Computed values

| Crystal | Symmetry | Case | Functional | Remark | Result |
|---|---|---|---|---|---|
| V2HfH4 | No. 88 | Ni(V) defect, 12.5% Ni doping | r2SCAN meta-GGA | - | density of states N(E) averaged over approximately E_F ± 0.4 eV 0.412 states/eV per atom |
| NaLiTiF6 | P312 | - | HSEsol | doubtful | direction-averaged hole mass m_h (harmonic mean) 2.346 m₀ |
| GaB3N2P2 | No. 8 | - | HSE06+D3(BJ) | - | density of states N(E) averaged over approximately E_F ± 0.4 eV 0.088 states/eV per atom |
| TiSiO4 | - | (010) film, about 9 Å thick (on the ordered crystal's own axes), with Se for the outermost O | HSE06 hybrid DFT | doubtful: the run may have ended in a false, metastable or unconverged electronic or spin state | density of states N(E) averaged over approximately E_F ± 0.2 eV 0.120 states/eV per atom; near-E_F spin polarization 52.30 %; highest spin moment of any atom 0.657 Bohr magnetons |
| AlRhRuNb | - | (110)-oriented slab, thickness ≈ 8 Å, Ti substituted for the outermost Al | DFT (PBEsol) | - | work function 4.63 eV |
| Sr2SnSbP | Cm | - | LAK | - | direction-averaged hole mass m_h (harmonic mean) 0.286 m₀ |
| In3NiPd (11-20) surface | No. 164 | 8.9 Å thick film | rMS-RPBEl | - | work function 4.22 eV |
| La3Pt2Cu4 | - | (001) film, about 8 Å thick ({10-11} on the underlying hexagonal axes) | MVS | - | density of states N(E) averaged over approximately E_F ± 0.2 eV 0.633 states/eV per atom |